Simulation summary

| Crystal | Space group | Case | Method | Result |
|---|---|---|---|---|
| BaZnOS | Cmcm | - | r²SCAN | maximum first-shell bond length around sulfur 2.325 Å |
| demicheleite-(Cl) (bismuth thiochloride) | Pnma, orthorhombic | ε_[001] = +4.5%, uniaxial | PBE+D3(BJ) | maximum first-shell bond length around sulfur 2.713 Å; mean transverse strain ε_trans -1.476 % |
| Mo2SSe2Te | Pm, monoclinic | ε_[010] = -1%, uniaxial | r2SCAN+D3(BJ) | maximum first-shell bond length around sulfur 2.432 Å; mean transverse strain ε_trans 0.201 % |
| SSeSn | C2/m, monoclinic | ε_[010] = +1%, uniaxial | PBE+D3(BJ) | maximum first-shell bond length around sulfur 2.622 Å; mean transverse strain ε_trans -0.312 % |
| Ag2MgHgAs2S6 | P1 | - | r²SCAN | maximum first-shell bond length around sulfur 2.887 Å |
| CCrS | Pmn2_1, orthorhombic | ε_[001] = -1.5%, uniaxial | PBEsol | maximum first-shell bond length around sulfur 1.711 Å; mean transverse strain ε_trans 0.594 % |
| Ge2In2STe4 | Cm | at 8 GPa | r²SCAN | maximum first-shell bond length around sulfur 2.844 Å; volume strain ε_V -18.04 % |
| ZrSnS4 | P2/m | +2% uniaxial strain along [001] | PBE+D3(BJ) | maximum first-shell bond length around sulfur 2.660 Å; mean transverse strain ε_trans -0.519 % |
| MnNi2S6Sn | Cm, monoclinic | under biaxial strain of +1.5% in the (001) plane | rev-vdW-DF2 | maximum first-shell bond length around sulfur 2.591 Å; strain perpendicular to the (001) plane -1.103 % |
| S5SeW3 | Cm, monoclinic | under biaxial strain of +1% in the (001) plane | PBE+D3(BJ) | maximum first-shell bond length around sulfur 2.418 Å; strain perpendicular to the (001) plane -0.516 % |
| Mo3S6Te2V | Pm, monoclinic | ε_[100] = +1.6%, uniaxial | r2SCAN+D3(BJ) | maximum first-shell bond length around sulfur 2.586 Å; mean transverse strain ε_trans -0.477 % |
| S3Se5Ti3W | Pm, monoclinic | under biaxial strain of +1.5% in the (001) plane | PBE+D3(BJ) | maximum first-shell bond length around sulfur 2.476 Å; strain perpendicular to the (001) plane -0.865 % |
| Hg4PbS5 | Imm2, orthorhombic | under biaxial strain of -2% in the (100) plane | PBE | maximum first-shell bond length around sulfur 2.858 Å; strain perpendicular to the (100) plane 2.165 % |
| Ge5S2Se3 | Immm, orthorhombic | under 0.5 GPa pressure | PBEsol | maximum first-shell bond length around sulfur 2.731 Å; volume strain ε_V -0.699 % |
| Pb8S7Se | P2/m, monoclinic | under biaxial strain of -1.5% in the (001) plane | r²SCAN | maximum first-shell bond length around sulfur 3.002 Å; strain perpendicular to the (001) plane 1.533 % |
| Ge8SSe7 | Pm, monoclinic | under biaxial strain of +1.2% in the (001) plane | rev-vdW-DF2 | maximum first-shell bond length around sulfur 2.499 Å; strain perpendicular to the (001) plane -0.443 % |